Crystal  Case  Theory  Wavenumber below which vibrational modes carry 50% of the heat current [1/cm]  Wavenumber below which vibrational modes carry 90% of the heat current [1/cm]
C54 TiGe₂  at T = 300 K  r2SCAN meta-GGA  76  176